Simulation summary

Compound & Space group & Case & Method & Remark & Result \\
\hline
reaction Co(Cp)* + O* → Co* + cyclo[CH(O)CHCHCHCH]* on Co(0001) & - & - & r2SCAN+rVV10//rev-vdW-DF2 & this method puts whole depositions too far uphill & ΔE$_{rxn}$ (species adsorbed separately) 0.85 eV \\
monoclinic HfO2 & P21/c & Mn on Hf's site, charge +1, spin 2, about C1 symmetry, nucleus: Hf with 7 O at 2.04 to 2.22 Å, 3.1 Å from the atom with the most spin & PBEsol on HSE06 geometries & the ground state is unsure & integrated spin magnetization in the atom's Voronoi volume 0.005 electrons \\